Formula & Symmetry & Case & Theory & Mean nearest-neighbor separation [Å] & Smallest first-neighbour distance of nickel [Å] & Distance from nickel to the furthest atom in its first coordination sphere [Å] \\
\hline
FeCoNiAl & P4mm & +1.5% shear strain between [100] and [001] & PBEsol & 2.419 & 2.444 & 2.867 \\